First-principles data

Co2 In2 Pd2 Sb1 Zr3(116) surface (I-4m2)
functional: r2SCAN+rVV10
surface energy per unit area: 1.86 J/m^2

CdSbAs (I212121), (110) surface
functional: r2SCAN+rVV10
remark: may be polar
surface energy per unit area: 0.80 J/m^2

Ge1 O2(201) surface (P21/c)
functional: r2SCAN meta-GGA
surface energy per unit area: 1.37 J/m^2

Cu2 K3 O5(401) surface (Cmmm)
functional: r2SCAN+U
surface energy per unit area: 0.27 J/m^2

NaLi3Hg2O4 (C222), (111) surface
functional: r2SCAN meta-GGA
surface energy per unit area: 0.29 J/m^2

α-Ti2O3(11-23) surface
functional: r2SCAN meta-GGA
surface energy per unit area: 1.57 J/m^2

Fe1 Mn2 O6 Sb1(0001) surface (R3)
functional: r2SCAN+U
surface energy per unit area: 0.80 J/m^2

Fe1 Te2(001) surface (C2/m)
functional: r2SCAN+rVV10
surface energy per unit area: 0.46 J/m^2

Ti1 W7(111) surface (P4/mmm)
functional: r2SCAN meta-GGA
surface energy per unit area: 3.81 J/m^2

As1 Au1 Se1 Th3(010) surface (Imm2)
functional: r2SCAN+rVV10
surface energy per unit area: 1.15 J/m^2

Mn3 Ti1 V1 Zr1(10-11) surface (P63mc), without spin polarization
functional: DFT (PBEsol)
surface energy per unit area: 2.99 J/m^2

Bi2 F10 K2 Tl1(101) surface (Pmmm)
functional: r2SCAN meta-GGA
surface energy per unit area: 0.21 J/m^2

Co1 Na1 O2(001) surface (Pna21)
functional: r2SCAN meta-GGA
surface energy per unit area: 0.76 J/m^2

Mn6Zn2CN (P4/mmm), (201) surface
functional: r2SCAN meta-GGA
surface energy per unit area: 1.66 J/m^2

Pa2 Si2 Zn1(110) surface (P4/mbm)
functional: r2SCAN meta-GGA
surface energy per unit area: 1.57 J/m^2

BaB3C2N (C2/c), (001) surface
functional: r2SCAN meta-GGA
surface energy per unit area: 0.84 J/m^2

Fe5 Mn2(101) surface (P-1)
functional: r2SCAN meta-GGA
surface energy per unit area: 2.29 J/m^2

N2 V1 Zn1(120) surface (Pna21)
functional: r2SCAN meta-GGA
surface energy per unit area: 1.30 J/m^2

Co1 Pd2 Si1 Sr2(110) surface (C2/m)
functional: r2SCAN meta-GGA
surface energy per unit area: 0.54 J/m^2

B4 Fe3 Mn1 Pt1(113) surface (P42mc)
functional: r2SCAN meta-GGA
surface energy per unit area: 2.01 J/m^2

Cr2Se2S (Pna21), (102) surface
functional: r2SCAN+rVV10
remark: may be polar
surface energy per unit area: 1.04 J/m^2

Na8TiO6 (I-4), (112) surface
functional: r2SCAN meta-GGA
remark: perhaps lowered by a distortion
surface energy per unit area: 0.51 J/m^2

Li3 O4 P1(101) surface (I-42m)
functional: r2SCAN meta-GGA
remark: may be polar
surface energy per unit area: 1.56 J/m^2

Rb2KI2 (P4/nmm), (112) surface
functional: r2SCAN+rVV10
surface energy per unit area: 0.17 J/m^2